Calculated properties

Compound; Space group; Case; Method; Remark; Result
HfO2/SiO2 on Si(110); -; "Hf atom (bonded to 5 O at 1.98 to 2.15 Å; 2.0 Å from the defect's centre; 0.2 Å into the amorphous SiO2 from the SiO2/HfO2 interface nearest the channel's upper face) at an O vacancy (charge 0; 1.5 Å into the amorphous HfO2 from the SiO2/HfO2 interface nearest the channel's upper face) in a stack"; PBEsol ΔSCF on HSE06 geometries; "atoms' shifts narrowly missed their lab check; one small model of the interface; without the defect, a final state kept from drawing electrons into an empty level; a final state kept from drawing electrons into an empty level; the frozen core made Hf's shifts 21% too large in test molecules"; "E_B(Hf 4f, with defect) − E_B(Hf 4f, same atom without defect) -0.51 eV; Hf 4f core-level shift in the initial-state approximation, with respect to the same atom in the absence of the defect -0.12 eV; core-hole screening contribution to the Hf 4f shift with respect to the same atom in the absence of the defect -0.39 eV"
SiO2(101) (α-cristobalite, 4.9 single silanols/nm²); -; "band of the Hf-O stretch of OH bonded to Hf (mixed with the bend of OH bonded to Hf; the 3rd highest in wavenumber of 3 such; 2 modes per cell) at the reacting site before the step Hf-O-H* + AlMe3 → Hf-O-AlMe2* + CH4 (earlier: HfCl4 binds at O-H and loses Cl as HCl, then H2O replaces the grafted group's Cl with OH, releasing HCl (three times)), A_cell = 1.6 nm²"; PBEsol; not checked against measurements; per-cell infrared absorption intensity for light polarized normal to the surface 2.2 km/mol
cobalt; Fm-3m, #225; interstitial H paired with interstitial O, supercell: 108 sites, separation: 2.52 Å, shared host neighbors: 2, Co neighbors: 6 for H, 6 for O; PBEsol on rescaled r2SCAN geometries; not checked against measurements; binding energy E_b (positive values indicate an attractive interaction) -0.018 eV
o-phase Hf0.5Zr0.5O2(100) on an amorphous SiO2 layer; -; "O atom (bonded to 1 Si at 1.58 Å and 1 Hf at 2.06 Å with an angle of 99°; 6.6 Å from the defect's centre; 0.6 Å into the amorphous SiO2 from the interface) at an O vacancy with added H (charge +1; 0.4 Å into the orthorhombic Hf0.5Zr0.5O2 from the interface) in a stack"; r2SCAN ΔSCF on HSE06 geometries; "atoms' shifts narrowly missed their lab check; one small model of the interface; the alloy is an ordered stand-in; includes a wider rearrangement of the stack"; E_B(O 1s, with defect) − E_B(O 1s, same atom without defect) 0.11 eV